Calculated properties

With HSE06, we obtain for K₃PbMn₂F₉ in P-3m1 a maximum absolute site-projected moment within Mn spheres of 4.21 Bohr magnetons.
With HSE06, we obtain for Cs₃K₃HgCl₈ in R-3m a calculated VBM–CBM gap of 4.12 eV.